| formula | case | functional | remark | +2/+1 thermodynamic transition level with respect to the VBM of bixbyite In2O3 [eV] | +2/0 thermodynamic transition level with respect to the VBM of bixbyite In2O3 [eV] | +1/0 thermodynamic transition level with respect to the VBM of bixbyite In2O3 [eV] |
|---|---|---|---|---|---|---|
| an O vacancy with added NH near the interface of amorphous Al2O3 on bixbyite In2O3(001) | 0.0 Å into the bixbyite In2O3 from interface 1 | TASK | one site in one model; one charge is only metastable; the glass itself may hold the carrier; the same calculation in HSE06 missed its lab check | -0.53 | -0.33 | -0.14 |